{"formula": "perovskite CaTiO3 with 6 Zr for Ti in 8 formula units", "case": "one quasi-random cell, stress-free", "xc": "DFT (LDA)", "remark": "not checked against measurements", "energy measured from the phase-separated perovskites 0.25 CaTiO3 + 0.75 CaZrO3 [meV per formula unit]": 60.9}